Calculated properties

| Formula | Symmetry | Theory | Resistivity ρ at 300 K [micro-ohm cm] |
|---|---|---|---|
| Cu2 La1 Mg2 | I4/mmm | DFT-PBEsol | 16.6 |